First-principles data

LAK gives ordered Sn0.5Ge0.5TaO3 in No. 5 (remark: doubtful: it includes the strain energy of another functional's geometry) an excess enthalpy over a mechanical mixture of C2 SnTaO3 and C2 GeTaO3 of -7.640 meV/atom.